AlRu5Ti4 (space group P4/mmm, No. 123), (101) face, slab thickness = 8.9 Å / hybrid DFT (HSE06) (remark: doubtful: it includes the strain energy of another functional's geometry) / surface energy per unit area 3.22 J/m²